According to HSE06, Sr2Cs3F7 [I4/mmm] has a theoretical least direct gap of 7.99 eV.
At the r2SCAN level, MnFe6Co [P4/mmm] shows a volume of 11.8 Å³/atom.
According to r2SCAN+rVV10, Pb2Sr7B2N4 [P4/nmm] has an energy of formation of -0.96 eV/atom.
According to r2SCAN+rVV10, the (10-10) surface of AcBr3 [P63/m] has an ionization energy of 7.40 eV.
According to r2SCAN+rVV10, HgCs4Br3 [P4/mmm] has a volume of 40.2 Å³/atom.
According to LDA, Al4Zr6N3 [Cmcm] has a density of 5.92 g/cm³, an energy above competing phases of 56 meV/atom and a states at Fermi level of 0.34 per eV per atom.
According to r2SCAN+rVV10, In2Si2O7 [C2/m] has a density-of-states mass of the electrons of 0.38 mₑ, a density-of-states mass of the holes of 12.95 mₑ, an electrons' least distance to the next band, among the states near their edge of 3.45 eV, an electron mass in the lightest direction of 0.37 mₑ, an electron mass in the heaviest direction of 0.43 mₑ and a distance from the electrons' edge to the other spin's of 0.00 eV.
According to r2SCAN, ordered Hf0.75Zr0.25N [P6_3/mmc] has a net moment of 0.00 μB/atom.
At the r2SCAN+U level, V3GaFe2O12 [Cmcm] shows an energy of formation of -2.13 eV/atom.
At the r2SCAN level, the (0001) face of C3Bi2Se2 [P-3m1] shows a surface energy of 0.05 J/m2.
According to r2SCAN, the (101) surface of Ca2BeZn3P4 [P21/m] has a surface energy of 0.74 J/m2.
According to r2SCAN, W4O11 [P2/m] has a net moment of 0.00 μB/atom.
According to r2SCAN+rVV10, SiTeSe [Cc] (anion: Te) has an energy of hydrolysis to H2Te of -1.06 eV per H₂O.
According to r2SCAN, Ti3TaC4 [R-3m] has an energy of formation of -0.94 eV/atom.
At the r2SCAN level, Ni6TiZr5SiAs5 [P2_1/m] shows a density of 7.75 g/cm³, a cohesive energy of 5.38 eV/atom and a states at Fermi level of 0.513 per eV per atom.
At the r2SCAN+rVV10 level, the (103) face of ordered IrTe1.5Se1.5 [Fdd2] (remark: may be polar) shows a surface energy of 0.75 J/m2.